Calculated properties

| Formula | Symmetry | Case | Method | Remark | Result |
|---|---|---|---|---|---|
| gaseous Ru(C5Me5)(CO)2Cl | - | from the P-1 structure with 2 formula units per primitive unit cell, ordered representation of a disordered crystal | rev-vdW-DF2 | - | dipole moment 7.49 D; lowest normal-mode frequency (harmonic) 17 cm⁻¹; Ru-Cl bond length (avg.) 2.406 Å; Ru-C bond length (avg.) 2.151 Å |
| ZrN | Fm-3m | under uniaxial tension along [210], all other stress components relaxed | r2SCAN | this method missed its lab check | tensile σ_ideal (first true-stress peak) 32.1 GPa; ideal strength to Young's modulus ratio 0.081 |
| reaction TiCp2(NH)* → TiCp2* + NH* on N/Ti-terminated TiN(100) | - | - | r2SCAN+rVV10//rev-vdW-DF2 | this method puts whole depositions too far uphill | reaction energy with each species adsorbed separately 2.11 eV |
| Co replacing Cu at the Σ5 [001](310) symmetrical tilt boundary of fcc Cu | - | GB coverage: 1 Co/(0.20 nm²), loading: tension along the GB normal, T: 0 K, lateral lattice: fixed, bicrystal: 40 sites, min. width: 3.6 Å, GB spacing: 12 Å | RPBE | not checked against measurements; less sure, as a step didn't converge; a rearranged structure's, as it gave way in part first, so it may depend much on the loading steps; usually a few % past an instability | ideal tensile strength σ_max (peak normal stress) 13.4 GPa |
| an adlayer of NH3 on Al/Cu-terminated η2-CuAl(001) (axes b < c < a) | - | 1.23 nm² cell | harmonic free energies on optB88-vdW//rev-vdW-DF2 | not checked against measurements; rough, and ignores reactions | thermodynamic equilibrium coverage (T = 200 °C, p = 10 Pa NH3) 0.8 per nm²; thermodynamic equilibrium coverage (T = 300 °C, p = 10 Pa NH3) 0.0 per nm²; thermodynamic equilibrium coverage (T = 400 °C, p = 10 Pa NH3) 0.0 per nm² |
| cubic diamond (C) | - | complex formed by a substitutional Sn atom and a substitutional N atom, charge state -1, Cs symmetry | HSE06 at r2SCAN's lattice | - | average N–C bond length over 2 bonds to the defect N 1.347 Å |
| gas-phase abstraction Rh(MeCp)(chd) + H → Rh(cyclo[CH2CHCHCHCHCH])(MeCp) + H2 | - | chd: 1,3-cyclohexadiene | transition-state theory with Eckart tunneling on r2SCAN-D4//ωB97X-D3(BJ) | not checked against measurements | log₁₀[k_∞(100 °C)/(cm³ molec⁻¹ s⁻¹)] -8.8; log₁₀[k_∞(200 °C)/(cm³ molec⁻¹ s⁻¹)] -9.0; log₁₀[k_∞(300 °C)/(cm³ molec⁻¹ s⁻¹)] -9.2; log₁₀[k_∞(400 °C)/(cm³ molec⁻¹ s⁻¹)] -9.3 |
| an O vacancy near the interface of SiO2 on the polar faces of GaN | - | 1.1 Å into the amorphous SiO2 from interface 2, the N face, (000-1), of GaN against SiO2, total charge 0, reaction: Si-Si + H2 → Si-H + H-Si | r2SCAN + transition-state theory with a kT/h prefactor | one path at one site in one model; not checked against measurements | log10 of the ZPE-corrected forward rate constant in s⁻¹ at 125 °C -18.7; log10 of the ZPE-corrected forward rate constant in s⁻¹ at 400 °C -5.6; log10 of the reverse-reaction rate per second with zero-point vibrational energy correction, 125 °C -8.3; log10 of the reverse-reaction rate per second with zero-point vibrational energy correction, 400 °C 0.6 |
| amorphous indium gallium zinc oxide with an atomic ratio of In:Ga:Zn = 2:1:1 | - | O atom (bonded to 2 In and 1 Ga; 3.08 Å from the defect) at interstitial H (charge -1; as H on metal; nearest metals In at 1.8 Å, Ga at 1.9 Å, Ga at 2.7 Å, Ga at 3.2 Å and In at 3.2 Å) | r2SCAN | such values missed their lab check; a learned potential made the glass; the structure isn't a minimum in HSE06; usually not the lowest form at this charge; includes a lasting rearrangement of the glass | nuclear quadrupole coupling constant C_Q of ¹⁷O 4.86 MHz; electric field gradient asymmetry parameter 0.06 |
| reaction Co(acac)3* → Co(CH3C(O)CHC(CH2)O)(acac)2* + H* on Si-terminated CoSi2(111) precovered with 5.4 Cl per nm² | - | 1.49 nm² cell, acac: acetylacetonate | RPBE//rev-vdW-DF2 | the reactant is unbound in this method, so this means little | E_a from the adsorbed reactant 0.98 eV |
| rutile (TiO2) | - | complex formed by H at an interstitial site and a Mg substitutional on Ti, charge -1, C1 symmetry, local vibrational mode: the 2nd highest of 2, a bend or wag of H across its bond to O | r2SCAN | the perfect host has unstable modes in r2SCAN | harmonic vibrational frequency 1053 cm⁻¹; harmonic wavenumber after ¹⁶O → ¹⁸O isotopic substitution of one oxygen atom 0.97 Å from the defect's hydrogen 1051 cm⁻¹ |
| HfCp2N adsorbed on Hf/N-terminated HfN(100) | - | - | rev-vdW-DF2 | an adsorbate's ring lies on the surface, and has nearly left its metal | total net Bader charge summed over the adsorbate atoms -1.34 e; work-function difference between the surface with and without the adsorbate, one adsorbate per 1.54 nm² 0.17 eV; highest harmonic vibrational frequency of the adsorbate 3150 cm⁻¹ |
| clean AlN(10-10) surface | - | ordered monolayer of the carboxylic acid C5H10O2 (R-COOH → RCOO* + H*, R = butyl, H* on a surface anion), surface density 3.24 molecules per nm², 1 in each cell | optB88-vdW on rev-vdW-DF2 geometries | not checked against measurements | ΔE_rxn per molecule (vs uncoated surface + gas, negative if favourable) -5.06 eV |
| aqueous-phase hydrolysis of the Hf-O linkage by H3O⁺ in the Hf(OH)3-OHf(OH)3 cluster representing HfO2 | - | microsolvated by 2 additional H2O, c(etchant) = 1 mol/L, bond hydrolysis | PBE0-D3(BJ)/SMD//B3LYP-D4 | this method missed its lab check; the change with temperature is unreliable; the metal has fewer neighbors than in many solids, so may react far more easily than its film; the metal may hold too few waters; ωB97M-V's barriers on metals are below measured ones; forms with a further bridge, which can be much lower, were left out | log10 of the per-bond transition state theory rate in s⁻¹ at 80 °C in 1 M etchant 5.6; log10 of the per-bond transition state theory rate in s⁻¹ at 160 °C in 1 M etchant 7.0 |
| SiO2 (amorphous, free surface OH: 1.4 nm⁻²) | - | etch step (*O)2SiF2 + HF(g) + HF(g) → (*O)SiF3 + *OH + HF(g) (HF breaking the Si-O back bond, with a second HF as the proton's relay; once the site has reacted with 1 HF), at the silicon atom that originally has 1.58 and 1.58 Å Si-F bonds and 1.59 and 1.61 Å Si-O bonds, losing the 1.59 Å bond, 1.45 nm² per cell | RPBE//r2SCAN+rVV10 | r2SCAN+rVV10 missed its lab check on barriers; one patch of a glass that a learned potential made; one site of one small amorphous model; other bonds change too; the surface is metastable, as it has a lower form | E(TS) − E(adsorbed reactants) 1.45 eV; transition-state energy relative to the separated reactants 1.12 eV |
| amorphous InGaZnO4 (cooled at 3 K/ps) | - | Zn atom (with a share of the trapped electrons; neighbours O at 1.96, 2.07 and 2.16 Å; nearest metal Ga at 2.42 Å; 1.78 Å from the defect) at an O vacancy with one H 2.2 Å away (charge -1; as H on metal; the missing O was bonded to 1 In, 1 Ga and 2 Zn; the metals nearest to the vacant site are Ga at 1.7 Å, Zn at 1.8 Å, Zn at 2.3 Å, In at 2.4 Å and Zn at 2.9 Å) | LAK ΔSCF on r2SCAN geometries | not checked against measurements; a learned potential made the glass; metals trap two of the electrons, and in HSE06 such forms are almost never as stable as charge +1; without the cell's charged background, about 0.2 eV higher per unit of positive charge | Zn 2p core-level binding energy shift relative to the Zn average in the defect-free film -0.04 eV |